First-principles data

According to r2SCAN ΔSCF, an N atom (bonded to 5 Ti at 2.09 to 2.27 Å and 1 La at 2.87 Å; bonded to the added La; in the electrode's outer plane) at La on Hf's site (2.8 Å into the monoclinic HfO2(010) from the electrode's outer plane) in a stack of monoclinic HfO₂(010) slab contacted on both sides by TiN(001), with a surplus of 3.7 O atoms nm⁻² (remark: atoms' shifts narrowly missed their lab check; one small model of the interface) has a N 1s core-electron binding energy (CEBE) from the Fermi level, with one-line calibration to experiment of 396.65 eV and a N 1s core-level shift relative to the mean binding energy inside the defect-free electrode of -0.52 eV.
According to PBEsol ΔSCF on r2SCAN+rVV10 geometries, an N atom (in H3N2; bonded to 2 H and N, and to In of the surface) of the adsorbed product of the step N2H4 → NHNH2* + H* (N2H4 dissociates at a bond to H) on pristine InP(110) (at a coverage of 0.68/nm²) (remark: its lab check passed, but had no case like this; the product may have lower forms) has a N 1s core-level binding energy (CLBE, from the surface's pre-adsorption vacuum level, aligned to one measured peak) of 404.94 eV.